{"compound": "Cl5CsSn2", "space_group": "I4/mcm", "method": "r²SCAN", "net spin moment [Bohr magnetons per atom]": 0.00}
{"compound": "TaReTe4", "space_group": "Pmmn", "method": "r2SCAN+rVV10", "net spin moment [Bohr magnetons per atom]": 0.00}
{"compound": "AsBaCd", "space_group": "Cmcm", "method": "r²SCAN", "net spin moment [Bohr magnetons per atom]": 0.00}
{"compound": "H6K2Mn", "space_group": "Fm-3m", "method": "GGA-PBE", "net spin moment [Bohr magnetons per atom]": 0.00}
{"compound": "B13C2", "space_group": "R-3m", "method": "GGA-PBE", "net spin moment [Bohr magnetons per atom]": 0.00}
{"compound": "FeReF7", "space_group": "Cm", "method": "r2SCAN+U", "net spin moment [Bohr magnetons per atom]": 0.22}
{"compound": "Cu2MnO5", "space_group": "Cc", "method": "r2SCAN+U", "net spin moment [Bohr magnetons per atom]": 0.00}
{"compound": "CsW2O6", "space_group": "Fd-3m", "method": "r2SCAN+rVV10", "net spin moment [Bohr magnetons per atom]": 0.11}
{"compound": "CrMoO4", "space_group": "I4_1md", "method": "r²SCAN", "net spin moment [Bohr magnetons per atom]": 0.67}
{"compound": "Bi2CsFe2O7", "space_group": "P312", "method": "r2SCAN+U", "net spin moment [Bohr magnetons per atom]": 0.75}
{"compound": "purple gold", "space_group": "I4/mcm", "method": "r²SCAN", "net spin moment [Bohr magnetons per atom]": 0.00}
{"compound": "Ba2C6CdN6", "space_group": "C2", "method": "r²SCAN", "net spin moment [Bohr magnetons per atom]": 0.00}
{"compound": "LiIr2O6", "space_group": "C2/c", "method": "r²SCAN", "net spin moment [Bohr magnetons per atom]": 0.11}
{"compound": "half-Heusler MnPdSb", "space_group": "F-43m", "method": "r²SCAN", "net spin moment [Bohr magnetons per atom]": 1.37, "measured": "saturation moment per atom 1.32 μB (C1b)"}
{"compound": "AsFeTa", "space_group": "Pnma", "method": "GGA-PBE", "net spin moment [Bohr magnetons per atom]": 0.00}
{"compound": "SrSe7O15", "space_group": "Pm", "method": "r2SCAN+rVV10", "net spin moment [Bohr magnetons per atom]": 0.00}